DFT results

According to HSE06 + Boltzmann transport with a constant relaxation time, SrZnSi (P63/mmc) (r2SCAN lattice parameters and atomic positions) (remark: the same calculation in r2SCAN missed its lab check on Hall coefficients for a constant mean free path; the mean Hall coefficient's sign depends on the scattering that is assumed; may not be converged; so anisotropic that a polycrystal's value can lie far from the mean) has an ordinary weak-field Hall coefficient at 295 K (negative if electron-like) (field along a) of 115 ×10⁻¹⁰ m³/C, an ordinary weak-field Hall coefficient at 295 K (negative if electron-like) (field along c) of 207 ×10⁻¹⁰ m³/C and an ordinary weak-field Hall coefficient at 295 K (negative if electron-like) (averaged over directions) of 146 ×10⁻¹⁰ m³/C.
According to r²SCAN + Boltzmann transport with a constant mean free path, C15 HfNi2 (r2SCAN lattice parameters and atomic positions) (remark: this method missed its lab check; the mean Hall coefficient's sign depends on the scattering that is assumed) has an ordinary weak-field Hall coefficient at 295 K (negative if electron-like) of 2.52 ×10⁻¹⁰ m³/C.